Calculations on a film, in (100) orientation, of Ba2CdB2O6 (approximately 8 Å thick, with Sr on the outermost Ba sites) with PBEsol+SOC yield a VBM depth below vacuum of 4.8 eV.

With optPBE-vdW, we obtain for the (100) surface of tetragonal Y2MnAsO8 (space group I-4m2) (7.1 Å thick film) a VBM depth below vacuum of 6.0 eV.

With GAM, we obtain for the (11-20) surface of rhombohedral ordered AlP0.4As0.2Sb0.4 (space group R3m) (6.1 Å thick film) a VBM depth below vacuum of 5.0 eV.

Calculations on a two-dimensional crystal of LuScS2Br2 with HISS yield a VBM depth below vacuum of 7.9 eV.

With PBEsol, we obtain for a neutral Sn vacancy (next to 1 S and 5 Se) in a sheet of Sn3S2Se4 (27-atom cell) a VBM depth below vacuum of 5.5 eV.

With LAK, we obtain for the (010) surface of monoclinic In3P2As (space group Cc) (18.9 Å thick film) a VBM depth below vacuum of 5.4 eV.

With MS0, we obtain for the (010) surface of Ag2CdSiS3Se (space group Cm) (15.7 Å film) a VBM depth below vacuum of 6.0 eV.

Calculations on the (100) surface of orthorhombic KIO2F2 (space group Pca2_1) (12.4 Å thick film) with r2SCAN yield a VBM depth below vacuum of 6.6 eV.